## amorphous SiO2 with 4.1×10¹⁴ OH/cm², reaction WF6 → WF5* + F* at a full inhibitor layer of (dimethylamino)trimethylsilane (bound by SiMe3(NMe2) + H* → SiC3H9* + C2H7N; 2.8 per nm²), 10 Pa gas pressure, 1.45 nm² cell
transition-state theory on optB88-vdW//r2SCAN+rVV10 results
remark: not checked against measurements; from a constrained structure, not a true saddle; includes a rearrangement of the surface; one patch of a glass that a learned potential made; the product can fall back, so it assumes a further step that takes 1 s; the slab has a lower form; with estimated vibrations
log10(r_net / s⁻¹) per site at 250 °C, competing reactions neglected: -19.0
log10(r_net / s⁻¹) per site at 400 °C, competing reactions neglected: -17.9
log10(r_net / s⁻¹) per site at 550 °C, competing reactions neglected: -17.3